Computed values

| formula | case | functional | remark | Zn-F distance at the transition state (a bond that the reaction forms) [Å] | N-H distance at the transition state (a bond that the reaction forms) [Å] | O-H distance at the transition state (a bond that the reaction forms) [Å] | F-H distance at the transition state (a bond that the reaction breaks) [Å] | N-H distance at the transition state (a bond that the reaction breaks) [Å] | O-Zn distance at the transition state (a bond that the reaction breaks, shortest of 3) [Å] |
|---|---|---|---|---|---|---|---|---|---|
| hydroxylated wurtzite ZnO(0001) with 5.6 bridging OH per nm² | etch step *Zn + *OH + HF(g) + NH3(g) → *Zn-F + H2O(g) + NH3(g) (HF turning OH into H2O, with NH3 as the proton's relay), 1.08 nm² cell | r²SCAN+rVV10 | the polar slab has an unscreened field; the saddle covers only a later part of the step | 1.94 | 1.04 | 1.24 | 1.69 | 1.25 | 2.00 |